Simulation summary

Calculations on Au₄BiSb [Amm2, #38] with DFT-r2SCAN (remark: elastically unstable) yield an elastic constant (C11) of 80.5 GPa, an elastic constant (C12) of 75.0 GPa, an elastic constant (C13) of 55.9 GPa, an elastic constant (C22) of 143 GPa, an elastic constant (C23) of 71.7 GPa and an elastic constant (C33) of 94.4 GPa. Calculations on Mg₃HgO₄ [Pmn2₁, #31] with DFT-r2SCAN yield an elastic constant (C44) of 36.0 GPa, an elastic constant (C55) of 37.0 GPa and an elastic constant (C66) of 35.6 GPa. With DFT-r2SCAN, we obtain for Hf₄C₃P [R3̄m, #166] an elastic constant (C11) of 421 GPa, an elastic constant (C12) of 105 GPa, an elastic constant (C13) of 115 GPa, an elastic constant (C33) of 410 GPa, an elastic constant (C44) of 175 GPa and an elastic constant (C14) of -15.4 GPa. With DFT-r2SCAN, we obtain for MnFe₃P₄ [Pm, #6] an elastic constant (C11) of 358 GPa, an elastic constant (C12) of 88.1 GPa, an elastic constant (C13) of 84.8 GPa, an elastic constant (C22) of 225 GPa, an elastic constant (C23) of 87.0 GPa and an elastic constant (C33) of 360 GPa.